1. w-aluminium nitride, yttrium substitutional on aluminum paired with a lithium substitutional on aluminum, charge -1, spin 1/2, about Cs symmetry, nucleus: Al with 4 N at 1.84 to 1.91 Å, 1.84 Å from the atom with the most spin, mean of 2 alike: hybrid DFT (HSE06) (remark: the isotropic part lacks core polarization) isotropic ²⁷Al HFCC -25.6 MHz, ²⁷Al anisotropic hyperfine constant b (A∥ = a + 2b) 0.87 MHz